Computed values

DFT-r2SCAN run on NaBe2Zn2P3 in C2/m, R-3m order with 67% unlike pairs finished: absorption edge at α = 10 μm⁻¹ = 2.885 eV, reflectance at 589 nm = 30.49 %, refractive index at 589 nm = 3.426, extinction coefficient k at 589 nm = 0.355, refractive index at 193 nm = 1.303, extinction coefficient k at 193 nm = 2.726
DFT-r2SCAN run on CaAg₂S₂ in P3̄m1, no. 164, external pressure of 20 GPa finished: absorption edge at α = 10 μm⁻¹ = 3.504 eV, reflectance at 589 nm = 24.25 %, refractive index at 589 nm = 2.928, extinction coefficient k at 589 nm = 0.179, refractive index at 193 nm = 2.074, extinction coefficient k at 193 nm = 1.788
DFT-r2SCAN run on Rb2AgYF6 in Fm-3m finished: absorption edge at α = 10 μm⁻¹ = 6.879 eV, reflectance at 589 nm = 4.045 %, refractive index at 589 nm = 1.504, extinction coefficient k at 589 nm = 0.000, refractive index at 193 nm = 1.662, extinction coefficient k at 193 nm = 0.041
DFT-PBEsol run on pyrochlore Lu₂Pt₂O₇, (111) biaxial strain, ε = -1.2% finished: absorption edge at α = 10 μm⁻¹ = 2.913 eV, reflectance at 589 nm = 26.31 %, refractive index at 589 nm = 3.106, extinction coefficient k at 589 nm = 0.052, refractive index at 193 nm = 1.910, extinction coefficient k at 193 nm = 1.273